Calculated properties

Within HSE06 hybrid DFT, N2NbY [P6_3/mmc] is found to have a calculated lowest direct bandgap of 0.738 eV, a Hill-averaged shear modulus GH of 177.7 GPa, a polycrystalline Young's modulus (Hill) of 433.1 GPa, an elastic tensor component C11 of 477.0 GPa, an elastic tensor component C12 of 145.8 GPa and an elastic tensor component C13 of 129.2 GPa.